Computed values

Formula & Symmetry & Method & Computed band gap with spin-orbit coupling [eV] \\
\hline
Pd$_4$BiAs & #15 & HSE06 hybrid DFT & 0.00 \\
Cm$_2$O$_2$S & #164 & r2SCAN meta-GGA & 2.50 \\
La$_2$InBi$_4$ & #115 & r2SCAN+rVV10 & 0.00 \\
PdPtAu2Sn6 & P21/c & r2SCAN meta-GGA & 0.00 \\